Computed values

hybrid DFT (HSE06) run on rhombohedral SrPbSSe [R3m, rhombohedral] finished: average volume per atom = 28.7 Å³/atom
hybrid DFT (HSE06) run on tetragonal CoTe [P4/nmm, tetragonal], two-dimensional crystal, 3 layers finished: work function = 4.36 eV